- MgCuAgAl (F$\bar{4}$3m): r2SCAN rigidity modulus 42.6 GPa, Young's modulus E 112 GPa, Poisson ratio 0.31, ρ 6.01 g/cc, bulk modulus B 98.1 GPa, elastic anisotropy index Aᵁ 2.1
- Na$_3$PaPu$_3$Te$_8$ (R$\bar{3}$m): r2SCAN+rVV10 shifted to the HSE06 gap ordinary-ray index of refraction at a wavelength of 589 nm 2.99, RI at 589 nm (along c) 2.42
- TaNb$_5$Mo$_6$ (Immm): r2SCAN ε$_1$ at 633 nm -3.3, ε$_2$ at 633 nm 19
- Sn2TaSe6 (C2/m): r2SCAN+rVV10 plasma frequency 2.14 eV, rms Fermi velocity ⟨v_F²⟩^(1/2) 4.96 ×10⁵ m/s, electrical resistivity times electron MFP 54.5 ×10⁻¹⁶ Ω m², smallest intraband plasma frequency 0.43 eV, maximum Drude plasma frequency 3.34 eV, ρλ along the most favorable axis 22.3 ×10⁻¹⁶ Ω m²
- LiThF$_5$ (I4$_1$/a): r2SCAN m$_h$ (∥ ab) 6.7 m0, hole effective mass along the c axis 5.6 m0
- Sc$_4$HfRu$_5$ (P4/mmm): r2SCAN R(450 nm) 40 %, R(550 nm) 44 %, R(633 nm) 38 %, R(650 nm) 37 %
- Na$_2$Sc$_2$Sb$_2$O (I4/mmm): r2SCAN CIELAB lightness 60, a* value 8, CIE 1976 b* coordinate -8, C* 11
- TiPd$_9$In$_2$ (P4/mmm): r2SCAN imaginary part of the dielectric constant due to interband transitions at 3 eV 16, imaginary part of the dielectric constant due to interband transitions at 5 eV 5.4
- Ca3Cu2Ga3 (Cmcm): r2SCAN imaginary part of the dielectric constant due to interband transitions at 0.5 eV 89, imaginary part of the dielectric constant due to interband transitions at 0.75 eV 62, imaginary part of the dielectric constant due to interband transitions at 1 eV 33, imaginary part of the dielectric constant due to interband transitions at 1.25 eV 20, imaginary part of the dielectric constant due to interband transitions at 1.5 eV 18, imaginary part of the dielectric constant due to interband transitions at 2 eV 17
- LaNiP (P6$_3$/mmc): r2SCAN ε$_1$ at 633 nm 6.6, ε$_2$ at 633 nm 15
- TaV$_2$Ge$_6$ (C222): r2SCAN N(E$_F$) with SOC 0.38 per eV per atom
- dichlorodioxomolybdenum(VI) (Pmm2): r2SCAN+rVV10 electric field gradient V$_{zz}$ at Mo -14.1 ×10²¹ V/m², asymmetry parameter of the electric field gradient at Mo 0.14, modulus of the molybdenum nuclear quadrupole coupling e²Qq/h 7.50 MHz, Mo NQR frequency ν$_{NQR}$ (highest line) 2.24 MHz, electric field gradient V$_{zz}$ at Cl 11.9 ×10²¹ V/m², asymmetry parameter of the electric field gradient at Cl 0.28
- C5H9N3 (P21/c): r2SCAN+rVV10 ∂E$_g$/∂p -60.3 meV/GPa, calculated slope of E$_g$ versus the natural logarithm of volume 0.90 eV, calculated change in the smallest direct energy gap per unit volumetric strain 0.85 eV, bulk modulus B 14.9 GPa
- Mg$_4$RhPt (C2/m): r2SCAN incompressibility 70 GPa
- SrMg$_{11}$ (I4$_1$/amd): r2SCAN CIELAB lightness 94, a* value 0.00, CIE 1976 b* coordinate -1, C* 1
- Y$_2$Pd$_9$Sb (P4/mmm): r2SCAN unscreened intraband plasma energy 2.84 eV, lowest principal unscreened plasma frequency 2.26 eV, fraction of incident sunlight absorbed by an opaque specimen 45 %, fraction of daylight transmitted by a 10-nm-thick film 20 %, hyperbolic spectral bandwidth Δ(ħω) 0.00 eV, average imaginary part of the interband relative permittivity (800–2500 nm) 36
- UPtAl (P$\bar{6}$2m): r2SCAN Bader partial charge averaged over U sites 1.47 e, Bader partial charge averaged over Pt sites -2.79 e, Bader partial charge averaged over Al sites 1.32 e
- Hf4ZrMnSb2 (I4/mcm): r2SCAN Hf-5d N(E$_F$) per eV per Hf atom 0.79, Zr-4d N(E$_F$) per eV per Zr atom 1.06, Mn-3d N(E$_F$) per eV per Mn atom 0.62, Sb-5s N(E$_F$) per eV per Sb atom 0.015, Sb-5p N(E$_F$) per eV per Sb atom 0.094
- La$_6$BiP$_2$S$_3$ (C2/m): r2SCAN+rVV10 La-5d N(E$_F$) per eV per La atom 0.54, La-4f N(E$_F$) per eV per La atom 0.095, Bi-6s N(E$_F$) per eV per Bi atom 0.001, Bi-6p N(E$_F$) per eV per Bi atom 0.13, P-3p N(E$_F$) per eV per P atom 0.057, S-3p N(E$_F$) per eV per S atom 0.049
- Ag$_2$NiV$_2$Te$_6$ (P$\bar{1}$): r2SCAN+rVV10 N(E$_F$) with SOC 0.25 per eV per atom
- W$_2$Rh$_3$Ir$_3$ (P$\bar{6}$m2): r2SCAN N(E$_F$) with SOC 0.66 per eV per atom, cohesion energy calculated with SO coupling 6.60 eV per atom
- CaAg$_2$InS$_4$ (I$\bar{4}$2m): r2SCAN occupied S 3p band center relative to the Fermi level -3.00 eV
- Ba$_3$GaPu$_2$O$_9$ (P3): r2SCAN+U Bader partial charge averaged over Ba sites 1.58 e, Bader partial charge averaged over Ga sites 1.99 e, Bader partial charge averaged over Pu sites 2.46 e, Bader partial charge averaged over O sites -1.30 e
- FrAcS2 (R-3m): r2SCAN+rVV10 shifted to the HSE06 gap lowest photon energy with direct absorption coefficient α$_{dir}$ ≥ 1 μm⁻¹ 3.62 eV, calculated offset of the absorption onset above the band gap 0.11 eV, lowest photon energy with direct absorption coefficient α$_{dir}$ ≥ 10 μm⁻¹ 3.96 eV, optical absorption coefficient for vertical transitions at a wavelength of 589 nm 0.00 per μm, maximum theoretical PV efficiency for a 0.5-micrometer-thick absorber (direct absorption only) 0.8 %
- Y$_4$PdPt$_2$ (R$\bar{3}$m): r2SCAN stiffness matrix element C$_{11}$ 127 GPa, stiffness matrix element C$_{12}$ 75.4 GPa, stiffness matrix element C$_{13}$ 73.6 GPa, stiffness matrix element C$_{33}$ 123 GPa, stiffness matrix element C$_{44}$ 37.4 GPa, stiffness matrix element C$_{14}$ 6.1 GPa
- Ba2Sn3Sb6 (Pnma): r2SCAN+rVV10 electron effective mass m$_e$* along the b direction 0.19 m0, electron effective mass along c 0.62 m0, m$_e$*[100] 0.64 m0
- Nb2IrSi2 (C2/m): r2SCAN unscreened intraband plasma energy 2.51 eV, lowest principal unscreened plasma frequency 2.30 eV, first (lowest) plasmon energy 21.26 eV, fraction of incident sunlight absorbed by an opaque specimen 44 %, fraction of daylight transmitted by a 10-nm-thick film 18 %, hyperbolic spectral bandwidth Δ(ħω) 0.00 eV
- Ca$_6$AuZn (I4/mmm): r2SCAN Bader partial charge averaged over Ca sites 0.69 e, Bader partial charge averaged over Au sites -2.25 e, Bader partial charge averaged over Zn sites -1.91 e
- RhIr (R$\bar{3}$m): r2SCAN stiffness matrix element C$_{11}$ 629 GPa, stiffness matrix element C$_{12}$ 202 GPa, stiffness matrix element C$_{13}$ 172 GPa, stiffness matrix element C$_{33}$ 648 GPa, stiffness matrix element C$_{44}$ 185 GPa, stiffness matrix element C$_{14}$ -39.5 GPa
- C$_4$H$_{16}$Cl$_4$N$_2$O$_2$Pd (P2$_1$/c): r2SCAN+rVV10 shifted to the HSE06 gap index of refraction for b-polarized light (589 nm) 1.69, principal refractive index at 589 nm (29° from a) 1.77, refractive index n for 589 nm light polarised at 51° to the c axis 1.79
- Pd2Pt7GaSb2 (Cmmm): r2SCAN average QTAIM atomic volume of Pd 15.8 Å3, average QTAIM atomic volume of Pt 17.4 Å3, average QTAIM atomic volume of Ga 10.0 Å3, average QTAIM atomic volume of Sb 17.2 Å3
- HfRhAu$_2$ (Cmcm): r2SCAN absorption cross section per particle volume (C$_{abs}$/V) for a small sphere immersed in water, 400 to 700 nm 9.8 μm²/μm³, absorption cross section per particle volume (C$_{abs}$/V) for a small sphere immersed in water, 700 to 1350 nm 4.0 μm²/μm³